Computed values

DFT-HSE06 predicts that an O vacancy with added 2 H near the interface of amorphous SiO2 on amorphous InGaZnO4 (0.8 Å into the amorphous InGaZnO4 from interface 1) (remark: one site in one model; a lower structure may be missing; the passivant doesn't stay bonded at the defect; includes a wider rearrangement of the stack; an unsure charge correction; its depth differs with its charge; not checked against measurements) has a passivation reaction energy at the midgap Fermi level of amorphous InGaZnO4, chemical potential set by H2 molecules (negative if exothermic) of -4.15 eV.
HISS predicts that a near-interfacial C DB (three back bonds to Si) with added H in model 3 of a stack of SiO2 on {0001}-oriented 4H-SiC (0.9 Å deep in 4H-SiC, interface 2, C-face (000-1) 4H-SiC/SiO2) (remark: one site in one model; a lower structure may be missing; the same calculation in HSE06 missed its lab check) has a ΔEr for passivation at EF = (Ec + Ev)/2 of 4H-SiC (atoms exchanged with H2 molecules, negative = exothermic) of -2.21 eV.